Computed values

Compound & Symmetry & Theory & Electron band mass [m₀] \\
\hline
SrRuZnH$_{6}$ & R3m & WC & 0.81 \\
CdZn$_{6}$Se$_{7}$ & R3m & DFT-r2SCAN & 0.12 \\
ordered Mg$_{0.25}$Hg$_{0.25}$Zn$_{0.5}$S & P$\bar{4}$m2 & GLLB-SC & 0.21 \\
ordered Cs$_{0.75}$Rb$_{0.25}$Sr$_{0.5}$Ca$_{0.5}$As & Fmm2 & DFT-r2SCAN & 0.25 \\